Simulation summary

Ni$_4$Pt$_2$RuCoSi$_8$ in No. 8 / r2SCAN / mean distance from Co to its 10 nearest neighbours 2.520 Å / mean distance from Ru to its 10 nearest neighbours 2.563 Å
Mg12Co5Ni in C222 / PBEsol / mean distance from Co to its 10 nearest neighbours 2.630 Å
In$_6$Au$_3$Cu$_2$Co in No. 10 / PBE / mean distance from Co to its 10 nearest neighbours 2.770 Å / mean distance from Cu to its 10 nearest neighbours 2.824 Å